ZrCu7Ga5 (space group Imm2)
functional: r²SCAN
abs. cross section per particle volume (small sphere in water, 400–700 nm): 13 μm²/μm³
abs. cross section per particle volume (small sphere in water, 700–1350 nm): 4.6 μm²/μm³

Ba3Ti2S7 (space group I4/mmm, #139)
functional: r²SCAN
Vzz(Ti): -0.46 ×10²¹ V/m²
asymmetry parameter η of the Ti EFG tensor: 0.00
Ti NQCC (absolute value): 2.74 MHz
highest-frequency Ti NQR line: 0.587 MHz

NbZn15 (space group P-6m2, #187)
functional: r²SCAN
Vzz(Nb): 2.50 ×10²¹ V/m²
asymmetry parameter η of the Nb EFG tensor: 0.00
Nb NQCC (absolute value): 19.3 MHz
highest-frequency Nb NQR line: 3.22 MHz

CsSrPdF6 (space group Imma)
functional: r²SCAN
net spin moment: 0.00 Bohr magnetons per atom

Sc4Zn3In (space group R-3m, #166)
functional: r²SCAN
Vzz(In): -0.22 ×10²¹ V/m²
asymmetry parameter η of the In EFG tensor: 0.00
In NQCC (absolute value): 4.09 MHz
highest-frequency In NQR line: 0.682 MHz

PbMgSn2Br8 (space group P2/m, #10)
functional: HSE
calculated band gap: 3.04 eV

Ca2Pt2AsP (space group Pmc21, #26)
functional: r²SCAN
optical reflectivity R at 450 nm: 46 %
optical reflectivity R at 550 nm: 45 %
optical reflectivity R at 633 nm: 47 %
optical reflectivity R at 650 nm: 47 %

HfMoCr (space group Imma, #74)
functional: r²SCAN
net spin moment: 0.00 Bohr magnetons per atom